Formula & System & Method & d$_{TS}$(H–Mo) of the bond formed in the reaction [Å] & d$_{TS}$(O–Si) of the bond formed in the reaction [Å] & d$_{TS}$(Si–H) of the bond cleaved in the reaction [Å] & Lower limit on the imaginary-mode wavenumber at the TS [cm-1] \\
\hline
α-cristobalite SiO$_2$(101) with a surface Si-H density of 4.9 nm⁻² & reaction Si-H* + MoOCl4 → Si-(MoOCl4·H)*, lateral cell area: 1.63 nm² & r2SCAN+rVV10 & 1.86 & 2.03 & 1.64 & 179 \\